Si_Al at an interfacial Al dangling bond with three N back-bonds in Si3N4 on the polar faces of Al0.25Ga0.75N, in the Al0.25Ga0.75N layer, 0.7 Å from its metal-polar (0001) boundary with Si3N4 (interface 1) by HSE06 hybrid DFT (remark: one site in one model; the defect moves or rebonds away from this site; this method missed its lab check) -> (+2/+1) charge transition level above the VBM of Al0.25Ga0.75N 2.22 eV
GaAs, manganese atom occupying a gallium lattice site (Mn(Ga)), charge 0, spin 2, about C3v symmetry, nucleus: As with 4 Ga at 2.44 to 2.45 Å, 6.21 Å from the atom with the most spin, mean of 6 alike by r2SCAN on HSE06 geometries -> ⁷⁵As nuclear quadrupole coupling constant -5.85 MHz, spin-up minus spin-down electron count in the atom's Voronoi cell 0.004 electrons
an interstitial N2 molecule in amorphous InGaZnO4 by HSE06 (relaxed in HSE06) (remark: a learned potential made the glass; not checked against measurements; a lower hop is often missed; one hop doesn't show how mobile it is) -> standard deviation σ over sites neighbouring voids of the smallest energy barrier for N2 to reach another site in one jump in the 0 charge state 0.89 eV
gaseous Nb(SH)5, name: pentakis(sulfanyl)niobium by binary-encounter-Bethe (BEB) theory on G0W0 levels//ωB97X-D3(BJ) (remark: not checked against measurements) -> total electron impact ionisation cross-section at 10 eV 0.215 Å², total electron impact ionisation cross-section at 12 eV 2.28 Å², total electron impact ionisation cross-section at 15 eV 6.67 Å², total electron impact ionisation cross-section at 20 eV 13.5 Å², total electron impact ionisation cross-section at 30 eV 21.6 Å², total electron impact ionisation cross-section at 50 eV 26.7 Å²
amorphous InGaZnO_x (In/Ga/Zn molar ratio 10/1/1), In atom (bonded to 5 O at 2.05 to 2.27 Å), defect-free, melt-quenched sample 5 by HSE06 on r2SCAN geometries (remark: such values missed their lab check, which had only other elements; a learned potential made the glass) -> ¹¹⁵In NMR quadrupolar coupling parameter C_Q -178 MHz
interstitial O near the interface of amorphous Al2O3 on bixbyite In2O3(001), 0.0 Å into the amorphous Al2O3 from interface 2, bonded to 1 Al + 1 In + 1 O at charge +2, bonded to 4 In at charge -2, Fermi level at the VBM of bixbyite In2O3, against O2 molecules by HSE06 hybrid DFT (remark: one site in one model; not checked against measurements) -> formation energy (q = +1) 0.23 eV, formation energy (q = 0) 1.30 eV
unsupported 8-cation-layer slab model of the (110) surface of cubic fluorite CeO2 (Fm-3m), uncapped, biaxial strain: +2% by HSE06 on r2SCAN+rVV10 geometries (remark: not checked against measurements; the k-mesh can miss a band edge) -> ionisation energy I (mean of top and bottom faces) 5.70 eV, electron affinity referenced to the mean vacuum level of the two surfaces 2.71 eV, computed VBM–CBM gap (counting any surface states) 2.99 eV
HCHO adsorbed on Ru(0001) precovered with 11.8 F per nm², 1.02 nm² cell by r2SCAN+rVV10//rev-vdW-DF2 (remark: the same calculation in rev-vdW-DF2 missed its lab check on clean surfaces) -> adsorption energy ΔE_ads (exothermic negative) -1.28 eV, change in adsorption energy relative to the clean surface (positive = weaker binding) 0.33 eV
single Co adatom on Ru(1 ML, pseudomorphic)/Pt(111) by transition-state theory on RPBE with PBEsol's prefactor (remark: not checked against measurements; the added element's arrangement is assumed) -> adatom hop rate per path along the easy diffusion direction at 25 °C 1.6e+07 s⁻¹, adatom hop rate per path along the easy diffusion direction at 100 °C 1.9e+08 s⁻¹, adatom hop rate per path along the easy diffusion direction at 250 °C 3.3e+09 s⁻¹, adatom hop rate per path along the easy diffusion direction at 400 °C 1.6e+10 s⁻¹
non-crystalline Ga-Zn oxide of metal composition Ga:Zn = 1:1, Ga atom (bonded to 4 O; 3.81 Å from the defect) at an O vacancy holding one H (charge -1; as H on metal; the missing O was bonded to 2 Ga and 1 Zn; nearest metals Ga at 1.2 Å, Ga at 1.8 Å, Zn at 2.1 Å, Ga at 3.4 Å and Ga at 3.7 Å) by HSE06 on r2SCAN geometries (remark: such values missed their lab check; a learned potential made the glass; metals trap two of the electrons) -> gallium-71 quadrupolar coupling C_Q 15.1 MHz
polar orthorhombic (Pca21) ZrO2 with Sn on 6.25% of the cation sites, (001) film, 0% biaxial strain, Zr30Sn2O64 SQS cell, homogeneous polarization switching via the tetragonal phase by DFT-LDA (remark: not checked against measurements) -> transition-state energy for polarization switching, relative to the initial polar state 38.3 meV per formula unit, total energy change on polarization reversal with the dopant configuration frozen 0.8 meV per formula unit, ½ΔP on switching, c-axis component 54.9 μC/cm2
anatase (TiO2), bismuth atom occupying a titanium lattice site (Bi(Ti)), spin state with total moment 1 μB for defect charge 0 and 0 μB for defect charge -1 by DD-r2SCAN + one-dimensional multiphonon theory with HSE06 coupling (remark: one charge is never the lowest (negative U); other routes probably dominate; depends on where the coupling is taken; such values missed their lab check badly, and real capture can be far faster) -> direct multiphonon-emission cross section for conduction-band electron capture at 300 K, q = 0 2e-19 cm²
Ni at the Ir(111)/β-Si3N4(0001) coincidence interface, 1 solute per 1.60 nm², 25:3 surface unit cell match, twist angle 30°, Si3N4 strain 3.2% and 3.2% by r2SCAN meta-GGA (remark: not checked against measurements; an idealized interface, with no sites tried inside the Si3N4; the fracture surfaces are metastable) -> ΔE_seg (free surface) for a solute moving from a bulk Ir substitutional site onto the Ir fracture surface, negative if bound -0.28 eV
non-crystalline Ga-Zn oxide of metal composition Ga:Zn = 1:2, O vacancy (charge +1; the missing O was bonded to 2 Ga and 1 Zn; nearest metals Zn at 1.4 Å, Ga at 2.1 Å, Ga at 2.5 Å, Ga at 2.7 Å and Ga at 3.3 Å) by r2SCAN meta-GGA (remark: not checked against measurements; a learned potential made the glass; this form is never the stable one in HSE06) -> standard deviation of the complete electron paramagnetic resonance line shape from hyperfine coupling to indium, gallium and hydrogen nuclei 72.9 mT, overall ESR hyperfine broadening from In, Ga and H nuclei (standard deviation σ, single dominant nucleus excluded) 1.9 mT, unpaired-spin participation ratio relative to the cell size (about 160 atoms) 0.044
initially bare 4H-SiC(11-20), after adsorbing 11.2 F per nm², 1.07 nm² cell by r2SCAN+rVV10 (remark: a rebuilt layer, which a real surface needn't reach) -> mean Bader charge of added F bonded to 1 Si -0.86 e, average F–Si bond length of added F bonded to 1 Si 1.586 Å
short-circuited TaN(111)/Hf0.5Zr0.5O2(001)/TaN(111) capacitor with a polar Pca2_1 film and Ta-terminated electrodes, 8 cation planes thick, ordered alloy, rock-salt TaN strained to fit the film, abrupt single-domain model, polarization counted from cubic fluorite, with 1/2 O removed and 1/2 F added for each outermost cation at its top interface, polarized toward the top interface by RPBE on r2SCAN+rVV10 geometries (remark: not checked against measurements; an electrode reconstructed; an electrode reconstructed in the reference capacitor) -> shift in the top-electrode electron injection barrier, referenced to the stoichiometric interface -0.27 eV
the aqueous cleavage of the Si-N bond of Si(NHSiH3)F2-NHSiH3 (a cluster model of silicon nitride) by F⁻ with NH4⁺, 3 further explicit waters, etchant at 1 mol/L, its parts already together, associative path by r2SCAN-D4/SMD//B3LYP-D4 (remark: this method missed its lab check) -> ΔG(separated reactants → reactant complex) at 25 °C 16.4 kJ/mol, free energy of the Si–F bond-forming transition state TS1 relative to the isolated reactants at 25 °C 24.4 kJ/mol, relative Gibbs energy of intermediate 1 (adduct, 25 °C, separated reactants = 0) -13.5 kJ/mol, Gibbs energy ΔG of transition state 2 (transfer of hydrogen) relative to the infinitely separated reactants at 25 °C 14.5 kJ/mol, ΔG of the second intermediate vs. separated reactants (adduct, 25 °C) 7.2 kJ/mol, Gibbs energy of the third activated complex (Si-O bond forming) minus the summed Gibbs energies of the individual reactants at 25 °C 40.7 kJ/mol
beta-Si3N4 (P63/m, hexagonal), titanium atom occupying a silicon lattice site next to a carbon atom occupying a silicon lattice site (Ti(Si)–C(Si)), charge -2, atom: N with 1 C at 1.41 Å, 1 Si at 1.69 Å and 1 Ti at 1.92 Å, 1.4 Å from the defect by r2SCAN meta-GGA (remark: the ground state's spin is unsure) -> net Bader charge on N in the ground state -1.72 e, Bader charge difference Δq of N (defective minus pristine crystal) 0.59 e
amorphous SiO2 with 4.1 F per nm², ligand transfer F* + Zn(CH3)2 → CH3* + ZnF(CH3), which hands CH3 to a top Si atom (originally bonded to 3 O and 1 F), 1.45 nm² cell by transition-state theory on HSE06-D3(BJ)//r2SCAN+rVV10 (remark: r2SCAN+rVV10 missed its lab check on barriers; one patch of a glass that a learned potential made; the surface is metastable, as it has a lower form) -> log10 of the rate of passing over the activation barrier in s⁻¹ per available site, gas reactant at 1 Torr, 150 °C -13.1, log10 of the rate of passing over the activation barrier in s⁻¹ per available site, gas reactant at 1 Torr, 250 °C -10.3, log10 of the rate of passing over the activation barrier in s⁻¹ per available site, gas reactant at 1 Torr, 350 °C -8.4, log10(k/s⁻¹) from the adsorbed state at 150 °C -7.0, log10(k/s⁻¹) from the adsorbed state at 250 °C -3.5, log10(k/s⁻¹) from the adsorbed state at 350 °C -1.0
the reaction CH3OH* → CH3* + OH* on Mo(321) precovered with 6.3 I per nm², 1.11 nm² cell by optB88-vdW//rev-vdW-DF2 (remark: not checked against measurements) -> surface reaction energy ΔE, each adsorbate in its own cell -1.29 eV
amorphous In-Ga-Zn oxide (In:Ga:Zn = 1:4:1), In atom (neighbours O at 2.05, 2.06, 2.06, 2.27 and 2.57 Å; H at 2.20 Å; nearest metal Ga at 3.18 Å; 2.2 Å from the defect) at an O vacancy holding one H (charge 0; as H on metal; the missing O was bonded to 1 In and 2 Ga; nearest metals Ga at 1.7 Å, Ga at 1.9 Å, In at 2.4 Å, Ga at 3.4 Å and Zn at 3.5 Å) by LAK on r2SCAN geometries (remark: not checked against measurements; a learned potential made the glass; it may ionize in a larger cell; the isotropic part lacks core polarization; this form is never the stable one in HSE06) -> isotropic hyperfine interaction with the indium-115 nucleus 240 MHz, weakest principal hyperfine coupling to the indium-115 nucleus 228 MHz, ¹¹⁵In hyperfine interaction along the principal axis of second-strongest coupling 228 MHz, principal ¹¹⁵In hyperfine coupling constant of greatest magnitude 264 MHz
*SiH3N(C(CH3)(NCH3))(CH3) → *Me-amd + *SiH3 over Co(0001), Me-amd: N,N'-dimethylacetamidinate by harmonic transition-state theory on optB88-vdW//rev-vdW-DF2 (remark: the same calculation in rev-vdW-DF2 missed its lab check on barriers; it probably has a faster way to split; only an estimate, as no saddle converged; a reactant or product has no intact minimum) -> base-10 logarithm of the per-site reverse rate constant in s⁻¹ at 300 °C and unit coverages -5.3
baddeleyite (ZrO2), nitrogen atom occupying an oxygen lattice site next to a hafnium atom occupying a zirconium lattice site (N(O)–Hf(Zr)), charge +2, spin 1/2, on the O site with 3 Zr at a mean 2.09 Å, about C1 symmetry, nucleus: N with 1 O at 1.38 Å, 1 Zr at 2.16 Å and 1 Hf at 2.24 Å, part of the defect and with the most spin by PBEsol on HSE06 geometries -> ¹⁴N Fermi contact hyperfine constant 21.1 MHz, ¹⁴N anisotropic hyperfine constant b (A∥ = a + 2b) 35.3 MHz, ¹⁴N quadrupole coupling constant e²qQ/h -6.31 MHz, spin-up minus spin-down electron count in the atom's Voronoi cell 0.696 electrons
hydroxyl-covered monoclinic HfO2(-111) with OH densities of 2.3 nm⁻² (terminal) and 2.3 nm⁻² (bridging), O atom (in C8H20N2OTa; bonded to H and Ta, and to Hf of the surface) of the adsorbed product of the step O-Ta(NtBu)(NEt2)2* + H2O → O-Ta(NtBu)(NEt2)(OH)* + HNEt2 (earlier: Ta(NtBu)(NEt2)3 binds at O-H and loses NEt2 as HNEt2), θ = 0.76 nm⁻² by HSE06 ΔSCF on r2SCAN+rVV10 geometries (remark: its lab check passed, but had no case like this; the product may have lower forms) -> O 1s binding energy (referenced to the vacuum level of the adsorbate-free surface, calibrated to one measured line) 537.20 eV, O 1s binding energy shift relative to the substrate peak 2.00 eV
MgZn3Se4 (P-43m, cubic), copper atom occupying a magnesium lattice site (Cu(Mg)), ordered alloy by G₀W₀@r2SCAN + r2SCAN relaxation energies (remark: less sure for a partly filled d or f shell; the host's gap may be too narrow; not converged with the cell's size; not checked against measurements) -> (0/−) acceptor level above the valence band 1.26 eV
the aqueous cleavage of the Zr-O bond of ZrF3-OSi(OH)3 (a cluster model of a silicate of Zr) by HCl, 3 further explicit waters, etchant at 1 mol/L, its parts already together, a path on which the metal first binds the new group by PBE0-D3(BJ)/SMD//B3LYP-D4 (remark: this method missed its lab check; in ωB97M-V/SMD it lies below a neighboring minimum, so is no barrier from that side; includes the metal's uptake of water; the metal may hold too few waters; forms with a further bridge, which can be much lower, were left out) -> Gibbs energy ΔG of transition state 2 (transfer of hydrogen) relative to the infinitely separated reactants at 25 °C -51.2 kJ/mol
second transition state in the aqueous cleavage of the Sn-O bond of Sn(OH)3-OSn(OH)2CH3 (a cluster model of a tin-oxo resist) by H2O2 (keeping its O-O bond), 3 further explicit waters, etchant at 1 mol/L, a path on which the metal first binds the new group; at this point: H transfer by B3LYP-D4/C-PCM -> length of the Sn–O bond to the leaving group 2.160 Å, imag. freq. (abs. value) 366 cm-1
Cu(hfac)(vtms) adsorbed on Al-terminated θ-CuAl2(001) precovered with 1.6 hfac per nm², 1.83 nm² cell, hfac: hexafluoroacetylacetonate, vtms: vinyltrimethylsilane, SiC5H12 by optB88-vdW//rev-vdW-DF2 (remark: the same calculation in rev-vdW-DF2 missed its lab check on clean surfaces; the surface itself rearranges; the layer rearranges into a higher form than its reference, and a lower one may exist) -> adsorption energy ΔE_ads (exothermic negative) -2.99 eV
hydroxylated bixbyite Y2O3(111) (3.1 bridging OH nm⁻²), reaction O-Y(C5H5)2* + H2O → O-Y(C5H5)(OH)* + CpH (co-reactant's ligand exchange; following O-H* + YCp3 → O-Y(C5H5)2* + CpH; the grafted Y is bonded to one O and one OH of the surface), surface cell area 1.94 nm² by transition-state theory on ωB97M-V//r2SCAN+rVV10 (remark: r2SCAN+rVV10 missed its lab check on barriers; the barrier may be largely the molecule's release from another site) -> log10 of the gas-surface reaction rate in s⁻¹ per free site at a reactant gas pressure of 1 Torr and 300 °C 0.3, log10 of the gas-surface reaction rate in s⁻¹ per free site at a reactant gas pressure of 1 Torr and 400 °C 0.7, log10(k/s⁻¹) from the adsorbed state at 100 °C -3.9, log10(k/s⁻¹) from the adsorbed state at 200 °C -0.4, log10(k/s⁻¹) from the adsorbed state at 300 °C 1.9, log10(k/s⁻¹) from the adsorbed state at 400 °C 3.6
non-crystalline In-Ga oxide of metal composition In:Ga = 2:1, In atom (bonded to 5 O and 1 H; to 6 O without the defect; 2.21 Å from the defect) at an O vacancy holding one H (charge +1; as H on metal; the missing O was bonded to 2 In and 2 Ga; nearest metals Ga at 1.8 Å, In at 2.2 Å, Ga at 2.3 Å, In at 2.4 Å and Ga at 3.4 Å) by LAK on r2SCAN geometries (remark: such values missed their lab check, which had only other elements; a learned potential made the glass; the structure isn't a minimum in HSE06) -> ¹¹⁵In NMR quadrupolar coupling parameter C_Q -185 MHz
Ru substituting for Ni at the coincidence interface of Si-terminated NiSi2(111) with O-terminated α-quartz SiO2(0001), solute at an Ni site, 1.3 Å from the interface plane, 0.88 nm² of interface per solute atom, matching 7:4 surface unit cells, rotated 19.1°, SiO2 at 2.4% and 2.4% strain by r2SCAN meta-GGA (remark: not checked against measurements; an idealized interface, with no sites tried inside the SiO2; the partner has distorted) -> ΔE_seg from a substitutional site in bulk NiSi2 (negative = attractive) 0.09 eV
amorphous In-Ga-Zn oxide (In:Ga:Zn = 4:2:3), In atom (bonded to 6 O; to 5 O without the defect; 2.79 Å from the defect) at interstitial H (charge -1; as a hydroxyl; nearest metals Zn at 2.4 Å, In at 2.7 Å, In at 2.8 Å, In at 2.8 Å and Ga at 3.4 Å) by HSE06 on r2SCAN geometries (remark: such values missed their lab check, which had only other elements; a learned potential made the glass; it may ionize in a larger cell; metals trap two of the electrons, and in HSE06 such forms are almost never as stable as charge +1; includes a lasting rearrangement of the glass) -> ¹¹⁵In NMR quadrupolar coupling parameter C_Q -295 MHz